DFT results

- α-quartz SiO2 (P3221), Zn on Si's site, net spin 1 μB at charge -1 and 0 μB at charge -2: HSE06 + one-dimensional multiphonon theory (remark: from an extrapolated curve; other routes probably dominate; such values missed their lab check badly, and real capture can be far faster) direct multiphonon capture cross-section at 300 K (hole capture at charge -2) 1.7e-23 cm², direct multiphonon capture cross-section at 150 K (hole capture at charge -2) 7.8e-24 cm², direct multiphonon capture cross-section at 450 K (hole capture at charge -2) 7.1e-23 cm², direct multiphonon capture coefficient at 300 K (hole capture at charge -2) 9.8e-17 cm³/s, activation energy of the capture cross-section near 300 K (hole capture at charge -2) 0.06 eV
- beta-Ga2O3 (C2/m), N on O's site, on the O site with 3 Ga neighbours at a mean 1.91 Å, net spin 1 μB at charge +2 and 0 μB at charge +1, in a metastable form at charge +1: HISS + one-dimensional multiphonon theory with HSE06 coupling (remark: other routes probably dominate; such values missed their lab check badly, and real capture can be far faster) direct multiphonon capture cross-section at 300 K (electron capture at charge +2) 3.6e-16 cm²
- ZB GaAs, Pt on the Ga site (Pt$_{Ga}$), net magnetization 2 μB (q = +1), 3 μB (q = 0): HISS + one-dimensional multiphonon theory with HSE06 coupling (remark: the spin is unsure; from an extrapolated curve; such values missed their lab check badly, and real capture can be far faster) direct multiphonon capture cross-section at 300 K (hole capture at charge 0) 2.2e-14 cm²
- beta-Si3N4 (P63/m), interstitial Ir, net spin 0 μB at charge +3 and 1 μB at charge +2: HSE06 + one-dimensional multiphonon theory (remark: the carrier changes its orbital on the way; the repulsion is overstated; such values missed their lab check badly, and real capture can be far faster) direct multiphonon capture cross-section at 300 K (hole capture at charge +2) 6.8e-24 cm², direct multiphonon capture cross-section at 450 K (hole capture at charge +2) 9.7e-23 cm², direct multiphonon capture coefficient at 300 K (hole capture at charge +2) 7.9e-17 cm³/s, activation energy of the capture cross-section near 300 K (hole capture at charge +2) 0.18 eV
- 4H-SiC, silicon divacancy (v$_{Si}$–v$_{Si}$), Si(k) and Si(k) sites, total magnetization 2 μ_B (q = 0) and 3 μ_B (q = -1): HSE06 + one-dimensional multiphonon theory (remark: the same atoms are lower as another defect; the spin is unsure; may be a broken-symmetry spin state; from an extrapolated curve; other routes probably dominate; such values missed their lab check badly, and real capture can be far faster) direct multiphonon capture cross-section at 300 K (hole capture at charge -1) 4.9e-21 cm², direct multiphonon capture cross-section at 150 K (hole capture at charge -1) 4.8e-21 cm², direct multiphonon capture cross-section at 450 K (hole capture at charge -1) 1e-20 cm², direct multiphonon capture coefficient at 300 K (hole capture at charge -1) 4.5e-14 cm³/s, activation energy of the capture cross-section near 300 K (hole capture at charge -1) 0.03 eV
- monoclinic HfO2 (P21/c), C on O's site next to interstitial H, on the O site with 3 Hf neighbours at a mean 2.08 Å, net spin 0 μB at charge +3 and 1 μB at charge +2, in a metastable form at charge +2: HSE06 + one-dimensional multiphonon theory (remark: it has rearranged away from the named sites; one charge is never the lowest (negative U); from an extrapolated curve; near or past the s-wave limit, so it only shows fast capture; such values missed their lab check badly, and real capture can be far faster) direct multiphonon capture cross-section at 300 K (electron capture at charge +3) 3.6e-13 cm², direct multiphonon capture cross-section at 150 K (electron capture at charge +3) 7.7e-13 cm², direct multiphonon capture cross-section at 450 K (electron capture at charge +3) 2.2e-13 cm², direct multiphonon capture coefficient at 300 K (electron capture at charge +3) 3.4e-06 cm³/s, activation energy of the capture cross-section near 300 K (electron capture at charge +3) -0.03 eV
- zinc-blende SiGe, Mn at an interstitial site (Mn$_{i}$), ordered alloy, total magnetic moment 4 μB for q = +1 and 3 μB for q = 0: r2SCAN + one-dimensional multiphonon theory with HSE06 coupling (remark: the spin is unsure; the carrier changes its orbital on the way; from an extrapolated curve; near or past the s-wave limit, so it only shows fast capture; such values missed their lab check badly, and real capture can be far faster) direct multiphonon capture cross-section at 300 K (electron capture at charge +1) 2.5e-14 cm²
- α-GaN, vacancy–B defect pair (v$_{Ga}$–B$_{Ga}$), net magnetization 2 μB (q = -1), 1 μB (q = -2): HISS + one-dimensional multiphonon theory with HSE06 coupling (remark: from an extrapolated curve; other routes probably dominate; such values missed their lab check badly, and real capture can be far faster) direct multiphonon capture cross-section at 300 K (hole capture at charge -2) 3.2e-21 cm²
- w-AlN, Ge on the N site (Ge$_{N}$), net magnetization 2 μB (q = +1), 1 μB (q = 0): HISS + one-dimensional multiphonon theory with HSE06 coupling (remark: the carrier changes its orbital on the way; from an extrapolated curve; other routes probably dominate; depends on where the coupling is taken; such values missed their lab check badly, and real capture can be far faster) direct multiphonon capture cross-section at 300 K (hole capture at charge 0) 4e-24 cm²
- c-Si, substitutional Pt atom (Pt$_{Si}$), net magnetization 0 μB (q = 0), 1 μB (q = -1): HSE06 + one-dimensional multiphonon theory (remark: the spin is unsure; the carrier changes its orbital on the way; from an extrapolated curve; such values missed their lab check badly, and real capture can be far faster) direct multiphonon capture cross-section at 300 K (electron capture at charge 0) 2.4e-16 cm², direct multiphonon capture cross-section at 150 K (electron capture at charge 0) 2.4e-16 cm², direct multiphonon capture cross-section at 450 K (electron capture at charge 0) 2.2e-16 cm², direct multiphonon capture coefficient at 300 K (electron capture at charge 0) 5.1e-09 cm³/s, activation energy of the capture cross-section near 300 K (electron capture at charge 0) 0.00 eV
- HfZrO$_4$ (Pc), Cu on the Hf site (Cu$_{Hf}$), overall spin moment 3 μB when the defect charge is +2, 4 μB when it is +1, metastable arrangement when it is +1: HISS + one-dimensional multiphonon theory with HSE06 coupling (remark: the same atoms are lower as another defect; one charge is never the lowest (negative U); the host also self-traps holes; such values missed their lab check badly, and real capture can be far faster) direct multiphonon capture cross-section at 300 K (hole capture at charge +1) 2.2e-17 cm²
- InGaZnO$_4$ (P2/m), Pt on the Ga site (Pt$_{Ga}$), no cation disorder, net spin moment per supercell 1 μB in charge state 0 and 0 μB in charge state -1: HISS + one-dimensional multiphonon theory with HSE06 coupling (remark: from an extrapolated curve; other routes probably dominate; such values missed their lab check badly, and real capture can be far faster) direct multiphonon capture cross-section at 300 K (hole capture at charge -1) 3.6e-21 cm²
- zincite (ZnO), Mn on the Zn site (Mn$_{Zn}$), net magnetization 4 μB (q = +1), 5 μB (q = 0): HSE06 + one-dimensional multiphonon theory (remark: the carrier changes its orbital on the way; from an extrapolated curve; other routes probably dominate; such values missed their lab check badly, and real capture can be far faster) direct multiphonon capture cross-section at 300 K (electron capture at charge +1) 1.1e-16 cm², direct multiphonon capture cross-section at 150 K (electron capture at charge +1) 2.2e-16 cm², direct multiphonon capture cross-section at 450 K (electron capture at charge +1) 6.8e-17 cm², direct multiphonon capture coefficient at 300 K (electron capture at charge +1) 2.6e-09 cm³/s, activation energy of the capture cross-section near 300 K (electron capture at charge +1) -0.03 eV
- c-BN, O on the N site (O$_{N}$), net magnetization 1 μB (q = 0), 0 μB (q = -1): HISS + one-dimensional multiphonon theory with HSE06 coupling (remark: one charge is never the lowest (negative U); such values missed their lab check badly, and real capture can be far faster) direct multiphonon capture cross-section at 300 K (electron capture at charge 0) 3e-17 cm²
- sapphire (Al$_2$O$_3$), P on the Al site (P$_{Al}$), net magnetization 1 μB (q = +1), 0 μB (q = 0): r2SCAN + one-dimensional multiphonon theory with HSE06 coupling (remark: one charge is never the lowest (negative U); such values missed their lab check badly, and real capture can be far faster) direct multiphonon capture cross-section at 300 K (hole capture at charge 0) 3.4e-20 cm²
- CuAu-type InGaAs$_2$, missing In atom (v$_{In}$), net magnetization 1 μB (q = 0), 2 μB (q = -1): HSE06 + one-dimensional multiphonon theory (remark: a lower electronic state was found; such values missed their lab check badly, and real capture can be far faster) direct multiphonon capture cross-section at 300 K (electron capture at charge 0) 3.9e-18 cm², direct multiphonon capture cross-section at 150 K (electron capture at charge 0) 3.1e-18 cm², direct multiphonon capture cross-section at 450 K (electron capture at charge 0) 3.5e-18 cm², direct multiphonon capture coefficient at 300 K (electron capture at charge 0) 2.3e-10 cm³/s, activation energy of the capture cross-section near 300 K (electron capture at charge 0) 0.00 eV
- cubic In$_2$O$_3$, Bi on the In site (Bi$_{In}$), In site type: 6 × O at mean 2.19 Å, spin polarization 0 μB at q = +2 and 1 μB at q = +1, metastable minimum used for q = +2: DD-r2SCAN + one-dimensional multiphonon theory with HSE06 coupling (remark: from an extrapolated curve; near or past the s-wave limit, so it only shows fast capture; such values missed their lab check badly, and real capture can be far faster) direct multiphonon capture cross-section at 300 K (electron capture at charge +2) 2.7e-12 cm²
- monoclinic ZrO$_2$, Co on the Zr site (Co$_{Zr}$), net magnetization 4 μB (q = +1), 5 μB (q = 0): DD-r2SCAN + one-dimensional multiphonon theory with HSE06 coupling (remark: the same atoms are lower as another defect; the spin is unsure; the host also self-traps holes; from an extrapolated curve; other routes probably dominate; such values missed their lab check badly, and real capture can be far faster) direct multiphonon capture cross-section at 300 K (hole capture at charge 0) 3.8e-17 cm²
- C (Fd$\bar{3}$m), substitutional Os atom (Os$_{C}$), net magnetization 1 μB (q = +1), 0 μB (q = 0): HSE06 + one-dimensional multiphonon theory (remark: from an extrapolated curve; other routes probably dominate; such values missed their lab check badly, and real capture can be far faster) direct multiphonon capture cross-section at 300 K (hole capture at charge 0) 2.2e-23 cm², direct multiphonon capture cross-section at 150 K (hole capture at charge 0) 3e-23 cm², direct multiphonon capture cross-section at 450 K (hole capture at charge 0) 2.2e-23 cm², direct multiphonon capture coefficient at 300 K (hole capture at charge 0) 3.3e-16 cm³/s, activation energy of the capture cross-section near 300 K (hole capture at charge 0) -0.01 eV